Simulation summary

KSbSe<sub>2</sub> (P2/c) by PET-OMat-S+D3(BJ) (machine-learned potential) (remark: without LO-TO splitting) -> ω<sub>max</sub>(Γ) 209 cm^-1